DFT results

| compound | functional | remark | result |
|---|---|---|---|
| CH₃N* dissociation to CH₂N* + H* at the (111) surface of molybdenum | rev-vdW-DF2 | this method missed its lab check | activation barrier from the adsorbed reactant 0.45 eV |
| the reaction CH3CH2OH* → CH3CH2O* + H* on Ru(0001) | optB88-vdW//rev-vdW-DF2 | the same calculation in rev-vdW-DF2 missed its lab check | activation barrier from the adsorbed reactant 0.77 eV; energy of the transition state relative to the gas-phase reactant -0.11 eV |